DFT results

PBEsol gives RuIr (R-3m, No. 166) (keeping the RuNi lattice) a N(E) within ~0.2 eV of E_F of 0.729 states/eV per atom and an average band velocity magnitude at E_F of 8.382 10⁵ m/s.